Simulation summary

Calculations on the Ru(CO)₅ → SiHCl₃ → H₂ thermal ALD cycle for RuSi on the Ru/Si-terminated RuSi(110) substrate (CsCl structure type) (doses: 10 Pa for 2 s then 100 Pa for 10 s then 100 Pa for 10 s, with 5 s purges) with a mean-field microkinetic model on RPBE//rev-vdW-DF2 (worse than guessing on published processes) (remark: this model missed its lab check; growth from the precursor alone may be false; the model has no sink for the precursor's carbon, so any that stays limits growth; unlimited, CVD-like growth from an endless supply of gas, off the film's composition) yield a net areal density of Ru atoms added per cycle at 100 °C of 3.8 atoms/nm², a net areal density of Si atoms added per cycle at 100 °C of 0.00 atoms/nm², a net areal density of Ru atoms added per cycle at 200 °C of 170 atoms/nm², a net areal density of Si atoms added per cycle at 200 °C of 0.00 atoms/nm², a net areal density of Ru atoms added per cycle at 300 °C of 1300 atoms/nm² and a net areal density of Si atoms added per cycle at 300 °C of 0.045 atoms/nm².

With r²SCAN-D4//ωB97X-D3(BJ), we obtain for gaseous CH2FCHF2 (name: 1,1,2-trifluoroethane) (remark: this method's mean absolute error is over its lab check's limit) a first vertical ionization energy of 11.93 eV.

With HSE06 (relaxed in HSE06) + transition-state theory with r²SCAN prefactors, we obtain for oxygen vacancy in amorphous indium–zinc oxide (In:Zn atomic ratio 1:5) (N = 150 atoms, sample 1) (remark: a learned potential made the glass; not checked against measurements; corrected for the glass's own relaxation) a log₁₀ Dq (cm² s⁻¹), q = +2, at 100 °C of -16.1, a log₁₀ Dq (cm² s⁻¹), q = +2, at 200 °C of -12.9, a log₁₀ Dq (cm² s⁻¹), q = +2, at 300 °C of -10.7 and a log₁₀ Dq (cm² s⁻¹), q = +2, at 400 °C of -9.2.

Calculations on an O vacancy close to the interface of polar 4H-SiC surfaces with nitrided SiO₂ (0.6 Å into the amorphous SiO2 from interface 2, the C face, (000-1), of 4H-SiC against nitrided SiO2, at a site bonded to 1 C + 1 Si) with HSE06 (remark: one site in one model; one charge is only metastable; this method missed its lab check; includes rebonding) yield a total mass-weighted displacement, 0/-2 of 14.0 amu^½ Å.

With RPBE//r²SCAN+rVV10, we obtain for the reaction Sn* + F* + HCOOH(g) → Sn(HCOO)* + HF(g) at a top Sn atom (originally bonded to 6 F) on (001) facet of SnF₄ (in-plane supercell area: 1.65 nm2) (remark: not checked against measurements) a ΔE_rxn for the ligand-uptake step of 0.30 eV.

With r²SCAN+rVV10, we obtain for Cl vacancy (V_Cl) in an unsupported BiOCl monolayer (remark: such values missed their lab check) a double acceptor level (-1/-2) above Ev of 3.63 eV, a double acceptor level (-1/-2) below Ec of -0.44 eV, a CTL (-1/-2) w.r.t. vacuum of -4.08 eV, a transition level (+1/-1) above Ev of 2.95 eV, a transition level (+1/-1) below Ec of 0.24 eV and a CTL (+1/-1) w.r.t. vacuum of -4.76 eV.

Calculations on the gas-phase formation of W(SiCl₃)Cl₄ and HCl from WCl₅ and SiHCl₃ by silylation with r²SCAN-D4//ωB97X-D3(BJ) (ωB97X-V for some structures) (remark: not checked against measurements; strong spin-orbit coupling is left out) yield an activation enthalpy ΔH‡ at 298 K for the doublet pathway from isolated reactants of 113.7 kJ/mol.

Calculations on Cl on C's site next to interstitial H in 4H-SiC (P63mc) (4H polytype, charge +1, C1 symmetry, local vibrational mode: the highest of 3, mainly a stretch of Si-H) with r²SCAN yield a harmonic vibrational frequency of 2310 cm-1 and a harmonic LVM frequency ω after D-for-H substitution at the defect of 1653 cm-1.

With r²SCAN+rVV10, we obtain for the reaction [C2H3O2]* + Ru(EtCp)2 → EtCp* + [C2H3O2]Ru(EtCp)* (Ru(EtCp)2 = bis(ethylcyclopentadienyl)ruthenium) at a full inhibitor layer of acetic acid (bound by AcOH + OH* → C2H3O2* + H2O; 5.6 per nm²), less one molecule per cell, on native copper oxide modeled as Cu₂O(100) with 5.6 bridging OH nm⁻² (1.43 nm² periodic slab model) (remark: not checked against measurements; from a constrained structure, not a true saddle; the constraint may raise the top) a saddle-point energy relative to the isolated reactants of 2.58 eV and an activation energy from the adsorbed state of 3.32 eV.

With PBE0-D3(BJ)//ωB97X-D3(BJ), we obtain for the gas-phase dissociation ZrF4(C2H4) → ZrF4 + C2H4 (remark: not checked against measurements) a bond cleavage energy at 0 K of 0.30 eV.

With transition-state theory on rev-vdW-DF2//r²SCAN+rVV10, we obtain for the reaction MoF6 → MoF5* + F* on 0.50 ML O/W(110) in the (2×1) phase (3-fold hollow sites) (supercell area 1.13 nm², p_gas = 10 Pa) (remark: this method missed its lab check on sticking probabilities; includes a rearrangement of the surface) an Arrhenius Ea of the reaction from the adsorbed state at 250 °C of 0.09 eV, a log k (base 10, k in s⁻¹) for the surface reaction from the adsorbed state at 250 °C of 11.9 and a log10 of the forward rate per site in s⁻¹ at 250 °C, ignoring the reverse reaction of 4.2.

With HISS, we obtain for oxygen vacancy in amorphous indium–gallium oxide (In:Ga atomic ratio 1:2) (180-atom supercell, sample 8, EF at the CBM, referenced to ½O₂) (remark: a learned potential made the glass; not checked against measurements; corrected for the glass's own relaxation) an E_form (q = +2, most stable site) of 2.89 eV.